* Si2N2O, primary knock-on oxygen atom, sinoite structure, axes c < b < a, bonded to 2 Si, 200-atom cell at 0 K, kicked along [-0.39 1 -0.21], 48° from pointing at a bonded neighbour, on a line that passes 0.6 Å from the N atom 2.6 Å ahead: r²SCAN molecular dynamics (remark: this method missed its lab check in oxides; from the kinematics of one head-on collision with a free atom) kinematic threshold energy Eth of incident Xe ions for any lasting lattice damage 55.8 eV, electron beam energy threshold for any lasting displacement damage 139 keV
* MoS2, primary knock-on molybdenum atom, 2H polytype, bonded to 6 S, 150-atom cell at 0 K, at r2SCAN+rVV10's lattice, kicked along [-1 0.5 0.5 0.29], 24° from pointing at a bonded neighbour, on a line that passes 1.0 Å from the S atom 2.2 Å ahead: r²SCAN molecular dynamics (remark: not checked against measurements; from the kinematics of one head-on collision with a free atom) kinematic threshold energy Eth of incident Xe ions for any lasting lattice damage 20.2 eV, electron beam energy threshold for any lasting displacement damage 557 keV